According to r2SCAN+rVV10, the reaction OH* + aniline → NHPh* + H2O on β-Si3N4(0001) surface with OH and NH densities of 6.0 and 6.0 nm⁻², respectively (surface cell area 1.50 nm²) (remark: the slab has a lower form) has an atoms-in-molecules (AIM) charge of the reacting Si atom at the transition state of 3.14 e, an atoms-in-molecules (AIM) charge of the reacting O atom at the transition state of -1.27 e, an atoms-in-molecules (AIM) charge of the reacting N atom at the transition state of -1.37 e and an atoms-in-molecules (AIM) charge of the reacting H atom at the transition state of 0.54 e.
According to r2SCAN+rVV10, the etch step (*O)2Si(OH)2 + HCl(g) + H2O(g) → (*O)2SiCl(OH) + H2O(g) + H2O(g) (HCl replacing OH, with H2O as the proton's relay) on α-quartz SiO2(0001) with 9.7 Q2 silanols (OH groups) per nm² (1.44 nm² supercell) (remark: the saddle covers only a later part of the step) has an atomic charge of the reacting Si atom at the transition state from Bader analysis of 3.28 e and an atomic charge of the reacting Cl atom at the transition state from Bader analysis of -0.77 e.